Simulation summary

At the TM level, the neutral La self-interstitial (Laᵢ) in La₈P₃NTe₄ (R3̄m) (32 atoms/cell) shows a near-Fermi-level density of states (DOS, window half-width ≈ 0.4 eV) of 0.420 states/eV per atom.
At the PET-OMat-S (machine-learned potential) level, RbKCdSi (Amm2) shows a Hill-averaged shear modulus GH of 7.42 GPa, a Young's modulus (Voigt–Reuss–Hill average) of 18.79 GPa, a max. Γ phonon freq. (computed cell) of 284.1 1/cm, an isotropic Poisson ratio (VRH) of 0.266, a polycrystalline longitudinal sound velocity of 2.764 km s⁻¹ and a S-wave velocity of the polycrystalline material of 1.561 km s⁻¹.
At the rMS-RPBEl level, TiMoPd₆ (Pmm2) shows a near-Fermi-level density of states (DOS, window half-width ≈ 0.4 eV) of 0.649 states/eV per atom.
According to DFT (LDA), the (100) PtPd₈Zn₂ surface (C2/m) (6.7 Å slab) has an electron work function of 4.82 eV.
At the DFT (r2SCAN) level, a neutral Au vacancy in Ti5VAu2 (P-4m2) (32-atom cell, from the pure elements) shows an E_f of 3.99 eV.
According to hybrid DFT (HSE06), TaNb₂Ag₆ (R3̄m) has a theoretical band-gap energy of 0.00 eV.
At the OFR2 level, Cd substituting for In (Cd_In) (site 3 of 3) in In₃N₂P (Cmc2₁) (sublattice concentration 1/12) shows a near-Fermi-level density of states (DOS, window half-width ≈ 0.4 eV) of 0.132 states/eV per atom.
At the AK13 level, the neutral Te self-interstitial (Teᵢ) in ordered BeZnS₁.₆Te₀.₄ (Cm) (40 atoms/cell) shows a theoretical largest energy gap near the Fermi level of 1.912 eV and a theoretical energy of the lowest unoccupied state relative to the highest occupied state of 1.912 eV.